Computed values

We ran r²SCAN on an In atom (bonded to 6 O; 3.95 Å from the defect) at interstitial H (charge -1; as H on metal; nearest metals In at 1.8 Å, Ga at 2.1 Å, Ga at 3.1 Å, Ga at 3.4 Å and Ga at 3.7 Å) in amorphous In-Ga-O with In:Ga = 1:2 (remark: not checked against measurements; a learned potential made the glass; usually not the lowest form at this charge; without the cell's charged background, about 0.2 eV higher per unit of positive charge; with the core hole its sign may differ) and found that its initial-state In 1s binding-energy shift (relative to its element's mean in the defect-free film) is -0.68 eV and its initial-state In 1s binding-energy shift (relative to the same atom without the defect) is -0.16 eV.
We ran RPA@PBEsol//r2SCAN+rVV10 on CO at the mono-H-terminated Si(111) surface, one H per topmost Si (molecularly adsorbed at 0.87 per nm²) (remark: not checked against measurements) and found that its adsorption energy (negative if bound) is -0.04 eV.
When one Ta atom on free-standing monolayer 1H-TaS2 with one S vacancy in the upper face is calculated with RPBE on rev-vdW-DF2 geometries (remark: the same calculation in r2SCAN+rVV10 missed its lab check), the binding energy (at its deepest site, against the free atom, positive if bound) is 6.05 eV, the energy relative to the free atom (at the transition state for passing through) is -3.83 eV, the energy relative to an adatom on the pristine sheet (at its deepest site) is 0.33 eV and the energy relative to an adatom on the pristine sheet (at the transition state for passing through) is 2.55 eV.
When a free-standing (110) slab of monoclinic (P21/c) Hf0.5Zr0.5O2 with 8 cation layers (alternating Hf and Zr planes, 4 H2O adsorbed per 38 Å² cell on each surface) is calculated with LDA on r2SCAN+rVV10 geometries (remark: not checked against measurements; some molecules are loosely bound and turn easily; sensitive to the arrangement of H), the magnitude of the difference between its faces' vacuum levels is 0.09 eV.